DFT results

r2SCAN meta-GGA run on near-interfacial V_O in an amorphous SiO₂/InGaZnO₄ bilayer, both layers amorphous, 3.1 Å into the amorphous InGaZnO4 from interface 2, total charge 0, reaction: the O vacancy + H2 → 2 H on its cations (remark: one path at one site in one model; an end point may not be fully relaxed; more than one step, with one saddle converged; not checked against measurements) finished: energy of the transition state relative to the neutral site alone and H2 in the gas = 1.29 eV
HSE06 hybrid DFT run on regular Zn-O bonding site near the all-amorphous interface of Al₂O₃ on InGa₃Zn₂O₈, 0.5 Å into the amorphous InGa3Zn2O8 from interface 2, total charge 0, reaction: Zn-O + H2 → Zn-H + H-O (remark: one path at one site in one model; the H2 is bound to the site; not checked against measurements) finished: energy of the transition state relative to the neutral site alone and H2 in the gas = 1.25 eV, energy of the final state relative to the neutral site alone and H2 in the gas = 0.99 eV
HSE06 hybrid DFT run on regular Hf-O bonding site near the all-amorphous interface of HfO₂ on InGaZn₄O₇, 0.9 Å into the amorphous HfO2 from interface 1, total charge 0, reaction: Hf-O + H2 → Hf-H + H-O (remark: one path at one site in one model; not checked against measurements) finished: energy of the transition state relative to the neutral site alone and H2 in the gas = 1.36 eV, energy of the final state relative to the neutral site alone and H2 in the gas = 0.42 eV
HISS run on an O vacancy near the interface of SiO2 on Si(001) (model 2), 1.4 Å into the Si from interface 1, total charge 0, reaction: Si-Si + H2 → Si-H + H-Si (remark: one path at one site in one model; may include a change elsewhere in the stack; not checked against measurements) finished: energy of the transition state relative to the neutral site alone and H2 in the gas = 2.50 eV, energy of the final state relative to the neutral site alone and H2 in the gas = 0.34 eV